First-principles data

Formula	Space group	System	Functional	Remark	E_f [eV per atom]	experiment
cubic ScPb2BiO6	Fm-3m	-	BLYP	doubtful: it includes the strain energy of another functional's geometry	-1.58	-
orthorhombic RuCoB	Fmmm	-	revPBE	doubtful: it includes the strain energy of another functional's geometry	-0.11	-
C15 CaAl2	Fd-3m	-	GGA-PBE	-	-0.34	formation enthalpy = -100 kJ/mol
tetragonal Sr2ZrNbO6	P4/mmm	-	AM05	-	-3.16	-
orthorhombic Cu6GaGe	Pmm2	-	PBEsol+D3(BJ)	doubtful: it includes the strain energy of another functional's geometry	-0.10	-
trigonal Zr2CN	P3m1	-	LAK	doubtful: it includes the strain energy of another functional's geometry	-1.45	-
orthorhombic PbSrRu2O6	Imm2	-	PW91	doubtful: it includes the strain energy of another functional's geometry	-1.57	-
monoclinic TiNb2N3	C2/m	-	SevenNet-l3i5 (machine-learned potential)	-	-1.20	-
trigonal In4Ga2P3Sb3	P3m1	-	LDA	doubtful: it includes the strain energy of another functional's geometry	-0.08	-
trigonal Ca2BiCl	P3m1	-	LDA	doubtful: it includes the strain energy of another functional's geometry	-1.48	-
monoclinic NaTlSb2S4	C2/m	-	PBE+D3	-	-0.61	-
trigonal SnCdZnO3	P3m1	-	GGA-PBEsol	-	-1.11	-
orthorhombic Re2Ag	Cmmm	-	TPSS	doubtful: it includes the strain energy of another functional's geometry	0.63	-
tetragonal ordered GeS0.6Te0.4	I4/mmm	-	RPBE	doubtful: it includes the strain energy of another functional's geometry	-0.01	-
monoclinic Pt3Hg3Mg2	Pm	-	PET-OMat-S (machine-learned potential)	-	-0.29	-
anatase HfO2	-	-	optB88-vdW	-	-3.91	HfO2 (phase not stated): formation enthalpy = -1140 kJ/mol (293 K)
orthorhombic LaYO3	-	started as Pna21	LDA	doubtful: it includes the strain energy of another functional's geometry	-3.76	-
Fe2N	P-31m	-	SevenNet-0 (machine-learned potential)	-	-0.13	Fe2N (ζ orthorhombic, Pbcn): formation enthalpy = -0.9 kcal/mol
trigonal Al2NP	P3m1	-	LDA	-	-0.83	-
tetragonal LiAgIn2Se4	I-4	-	GGA-PBE	-	-0.66	-
hexagonal Ag9InSn2	P-6m2	-	optB88-vdW	-	0.09	-
tetragonal ReMnAl2Sn2	P-4m2	-	GGA-PBE	doubtful: it includes the strain energy of another functional's geometry	0.00	-
rhombohedral PtCoNi2	R3m	-	GGA-PBEsol	doubtful: it includes the strain energy of another functional's geometry	0.06	-
K2Hg2BiSb	P-6m2	-	GGA-PBE	-	-0.33	-